First-principles data

LiLa2AsO6 (R-3) was studied in HSE06, where its magnetization M equals 0.00 μB per atom.
Within r2SCAN, AgHg2GaS4 (I-42m) is found to have a mass density of 6.19 g cm⁻³, an energy above the convex hull of competing phases of 19 meV/atom and a cohesive energy per atom of 2.71 eV atom⁻¹.
Within r2SCAN+rVV10, orthorhombic Tl5GaS4 (#59) is found to have a magnetization M of 0.00 μB per atom.
rhombohedral CuBe7Zn4 (#166) was studied in r2SCAN, where its magnetization M equals 0.00 μB per atom.
Within a learned potential, on slabs that it relaxed and DFT didn't, monoclinic BaVReO7 (#4) is found to have an area-weighted surface energy of the Wulff shape (MLIP-relaxed slabs, no DFT relaxation) of 0.49 J/m², a Wulff area fraction of the main facet family from slabs relaxed with a machine-learning potential but not with DFT of 24 %, a flatness of the equilibrium crystal shape from slabs relaxed with a machine-learning potential rather than DFT of 1.06, an elongation of the equilibrium crystal shape from slabs relaxed with a machine-learned potential rather than DFT of 1.26 and an ECS sphericity from MLFF-relaxed slabs without DFT relaxation of 0.92.
Within r2SCAN, rhombohedral Hf3AsN3 (#160) is found to have a V/N of 14.1 A^3/atom.
Within r2SCAN+U, Bi7Ni3GaSiO24 (P2/c) is found to have an E_form of -1.25 eV atom⁻¹.
Within r2SCAN+U, a (010)-oriented triclinic Sr4MgV3O13 surface (#2) (on: anion) is found to have an energy of adsorption E_ad of H bound to an anion of -2.72 eV.
Within HSE06+D3, orthorhombic GeAsSe (#52) is found to have a calculated band gap E_g of 1.98 eV.
Within the study of doping limits (r2SCAN, against HSE06's band edges), monoclinic SiB12C2 (#8) is found to have a p-type dopability limit above the valence band edge of -0.39 eV and an n-type Fermi-level pinning position below the conduction band edge of 1.95 eV.
The (001) surface of Ag2MoO4 (Fddd) was studied in r2SCAN, where its ionization potential equals 6.09 eV.
Within r2SCAN, orthorhombic MoSi2 (#62) is found to have an E_form of -0.46 eV atom⁻¹. Measurements on MoSi2 (tetragonal, I4/mmm) find a formation enthalpy of -131.8 kJ/mol (298 K).
trigonal LiYMgBN3 (#156) was studied in r2SCAN, where its elastic shear modulus equals 50 GPa and its modulus of elasticity equals 131 GPa.
orthorhombic LaY2Ni2CuSi5S (#59) was studied in r2SCAN, where its magnetization M equals 0.00 μB per atom.
Within HSE06 with spin-orbit coupling where it matters, at 300 K, monoclinic CaNdGa3O7 (#4) (remark: without spin-orbit coupling) is found to have an electron density-of-states effective mass (HSE06) of 0.40 m₀.
Ta11CrGe24 (C222) was studied in r2SCAN, where its mass density equals 10.94 g cm⁻³, its energy above the convex hull of competing phases equals 45 meV/atom, its cohesive energy per atom equals 5.27 eV atom⁻¹ and its DOS at the Fermi level equals 0.38 per eV per atom.